formula, symmetry, system, theory, remark, result
diamond cubic Si, Fd-3m, "Bi on Si's site next to Te on Si's site, charge 0, spin 1/2, about C3v symmetry, nucleus: Te with 3 Si at 2.57 to 2.58 Å and 1 Bi at 3.21 Å, part of the defect, 2.57 Å from the atom with the most spin", r2SCAN on HSE06 geometries, probably depends on the cell's size, atomic spin population (Voronoi partitioning) 0.025 electrons
"Si(001)/SiO2 interface, model 4", -, "Si dangling bond (backed by three Si, a centre of the Pb family) near the interface, 1.3 Å into the Si from interface 1, total charge 0, reaction: Si• + H2 → Si-H + H", HSE06, one path at one site in one model; this method missed its lab check, reaction energy from isolated reactants to isolated products 1.10 eV